DFT results

crystal; space group; functional; calculated electronic band gap [eV]
InN3Sc2; C2/c; LDA (VWN); 1.26